* substitutional C at a lattice site 4.5 Å below the stepped Rh(211) surface, off-site relaxation of C: rev-vdW-DF2 height of C above the clean surface's top atoms -2.89 Å, displacement of C from the lattice site 2.02 Å, distance from C to the nearest Rh 1.97 Å, Bader charge of C -0.44 e, largest displacement of a host atom 0.20 Å